Computed values

[r²SCAN+rVV10] amorphous Nb2O5 network, reaction Nb-O + H2O → Nb-OH + H-O of one molecule with one Nb-O bond, at one 2.05 Å bond picked as typical, with the attacked Nb bonded to 7 O, and the leaving O to 2 Nb at an angle of 110° to the bond, before the molecule comes (remark: a learned potential made the glass): Bader charge of the attacked Nb = 2.85 e, Bader charge of the leaving O = -1.05 e